Simulation summary

Calculations on MgMoFe4 [F-43m] with PBEsol+DMFT yield a largest screened d-shell local moment in the paramagnetic phase of 1.081 Bohr magnetons and a largest instantaneous d-shell magnetic moment of 2.073 Bohr magnetons.
Calculations on NaCoF3 (1 0 0) [Pnma] (d_slab = 8.4 Å) with GGA-PBEsol (remark: not the ground state) yield a net magnetization of 0.6 μB per atom.
With GGA-PBEsol, we obtain for La2RuZn4 (1 0 0) [P4/nmm] (d_slab = 10.6 Å) an E_surf of 1.1 J/m2.
With LAK, we obtain for Mg2AuAl [Fmmm] a DOS within ~0.4 eV of E_F of 0.306 states/eV per atom.
Calculations on a neutral vacancy on the gold sublattice (VAu) (site 1 of 7) in Au14CuGe [Amm2] (periodic cell with 32 atoms) with HSE yield a DOS within ~0.4 eV of E_F of 0.282 states/eV per atom.
Calculations on RbNaCdSe2 [Cccm] with SevenNet-0 (machine-learned potential) yield a formation enthalpy of -1.0 eV/atom.
Calculations on ordered Zr0.5Ti1.5VC3 [C2/m] with MACE-MPA-0 (machine-learned potential) yield an atomic volume of 10 Å3/atom.
With GGA-PBEsol, we obtain for silicon at the germanium position (SiGe) in Ni9Ge2As [P4/mmm] (1 out of 8) (remark: doubtful: the average over energy may be far from the value at the Fermi level itself, and can even change the other way) a DOS within ~0.4 eV of E_F of 0.643 states/eV per atom.
With rMS-RPBEl, we obtain for cadmium at the titanium position (CdTi) in Ti2Ag [I4/mmm] (x_Cd = 5.56%) a DOS within ~0.4 eV of E_F of 0.728 states/eV per atom.
Calculations on CuSn2 (1 1 1) [Fm-3m] (d_slab = 11.1 Å) with r2SCAN+SOC yield an E_surf of 0.5 J/m2.
With r²SCAN, we obtain for a neutral vacancy on the tellurium sublattice (VTe) (site 3 of 3) in ordered PbCd3Se2.5Te1.5 [P1] (periodic cell with 32 atoms) a computed largest energy gap near the Fermi level of 1.290 eV and a computed ε(lowest unoccupied) − ε(highest occupied) of 1.290 eV.
With r2SCAN+D3(BJ)-ATM, we obtain for In substituting for Zn (site 3 of 6) in Mg2Zn6S7Se [P3m1] (1 in 18) (remark: doubtful: the moment doesn't fit the electron count, so bands are partly filled on this k-mesh) a net spin magnetization integrated over the cell of 0.875 Bohr magnetons and a largest atomic spin magnetic moment of 0.207 Bohr magnetons.
With HSE, we obtain for Mg2Pd4AuBi (11-20) [R-3m] (d_slab = 6.8 Å) (remark: doubtful: it includes the strain energy of another functional's geometry) an E_surf of 0.9 J/m2.
Calculations on CaHBr2 [P-1] with HSE yield a lattice parameter a of 4.288 Å and a b-axis lattice constant of 7.430 Å.
Calculations on ScPd7Ge2 (1 0 0) [I4/mmm] (d_slab = 8.0 Å) with r²SCAN yield an E_surf of 1.5 J/m2.
Calculations on La2Pt3NiIn2 (11-20) [P3m1] (d_slab = 6.9 Å) with GGA-PBEsol yield a WF of 3.5 eV.
Calculations on Mo2CoIr2Si4 [Imm2] with BEEF-vdW (remark: doubtful: it includes the strain energy of another functional's geometry) yield a formation enthalpy of -0.3 eV/atom.
Calculations on a neutral Mg-on-Pd antisite (site 3 of 4) in Mg2FePd9 [P4/mmm] (48-atom cell) with BEEF-vdW (remark: doubtful) yield a net spin magnetization integrated over the cell of 15.89 Bohr magnetons.
Calculations on the (10-11) surface of Ir2CuAl4 [R-3m] (10.8 Å film) with HISS+SOC yield a WF of 4.1 eV.
With LDA, we obtain for BaSrSnBiO6 [F-43m] (remark: doubtful: it includes the strain energy of another functional's geometry) an alloy formation enthalpy from the Fm-3m parent compounds Ba2SnBiO6 and Sr2SnBiO6 of 2.005 meV atom⁻¹.
Calculations on a neutral copper antisite on the rhodium site (CuRh) (next to 4 Al and 4 Cu) in Rh4CuAl3 [Pmmm] (relative to the pure elements, supercell of 32 atoms) with PET-MAD-S 1.6 (machine-learned potential) yield a formation enthalpy of 0.8 eV.
Calculations on the (100) surface of V5Mo7 [C2/m] (12.9 Å film) with GGA-PBEsol yield a WF of 4.7 eV.
Calculations on Hg substituting for Al in MgZnGaAl2 [I4mm] (1 in 10) with N12 yield an energy of substitution of 0.5 eV.
With HISS, we obtain for a (1 0 0) slab of EuHBr (europium hydride bromide) [P4/nmm] (d_slab = 8.1 Å) a computed band gap of 3.2 eV.
With AM05+SOC, we obtain for La6CoSn2 [P-62m] a DOS within ~0.4 eV of E_F of 1.211 states/eV per atom.
Calculations on CoPt5 (10-10) [P-62m] (d_slab = 4.1 Å) with r²SCAN yield an average nearest-neighbor distance of 2.583 Å, a slab thickness between the outermost nuclei of 2.572 Å and a closest atom–atom distance of 2.551 Å.
Calculations on a nanosheet of PtPd2Te3Se3 [R3] (1 ML) with r2SCAN+rVV10 yield an energy of cleavage of 0.6 J/m2.
With r²SCAN, we obtain for AgGaGeSe4 [I-4] a lattice parameter a of 5.833 Å and a lattice parameter c of 10.49 Å.
Calculations on a neutral vacancy on the platinum sublattice (VPt) (next to 2 Ag and 8 Pt) in Pt8Ag [I4/mmm] (27-atom supercell, Pt-rich conditions) with HSE (remark: doubtful: it includes the strain energy of another functional's geometry) yield a formation enthalpy of 1.0 eV.
With LDA, we obtain for HfSnSe2Te2 (0 1 0) [C2/m] (d_slab = 7.7 Å) an ionisation energy of 5.4 eV.
Calculations on MnCo2Ga3 [P4/mmm] with r²SCAN (remark: without LO-TO splitting) yield a highest optical phonon frequency at Γ of 253 cm-1.
With r²SCAN, we obtain for ordered Hf0.2Ti0.8C [I4/mmm] a lattice parameter a of 3.118 Å, a lattice parameter c of 21.93 Å, a ρ_calc of 6.695 g/cm³, an average nearest-neighbor distance of 2.147 Å and a closest atom–atom distance of 2.131 Å.